DFT results

[HISS + transition-state theory with r2SCAN prefactors] missing oxygen atom in a low-density amorphous InGaZnO4 network of 5.24 g/cm³, mean over sites (remark: a learned potential made the glass; not checked against measurements): log10 of the vacancy hop rate (s⁻¹), lowest-barrier hop, charge state +2, 100 °C = 2.6, log10 of the vacancy hop rate (s⁻¹), lowest-barrier hop, charge state +2, 250 °C = 5.6, log10 of the vacancy hop rate (s⁻¹), lowest-barrier hop, charge state +2, 400 °C = 7.3